DFT results

[r2SCAN+rVV10] Na2CdTe [Fm-3m]: formation energy = -0.6 eV/atom
[DFT (PBE)] Ta4PtB2 [Cmmm]: formation energy = -0.5 eV/atom
[hybrid DFT (HSE06)] Na2MnTe2 [Ibam]: formation energy = -1.0 eV/atom
[r2SCAN+rVV10] MnSnO2(OH)2 [Fdd2]: formation energy = -1.6 eV/atom
[r2SCAN+rVV10] bismuth oxysulphide [P-3m1]: formation energy = -1.1 eV/atom
[r2SCAN+D4] (POCl3)2(Cl2) [P-1]: formation energy = -1.1 eV/atom
[DFT (r2SCAN)] NaCuSe [F-43m]: formation energy = -0.5 eV/atom
[DFT (r2SCAN)] LaZnSb2 [P4/nmm]: formation energy = -0.8 eV/atom